First-principles data

BeP2 (P21), carriers: electrons; a model fitted to full electron-phonon transport (PBEsol, on bands fitted to HSE06's) (remark: not converged); n-type PF_max 37 μW/(cm K²)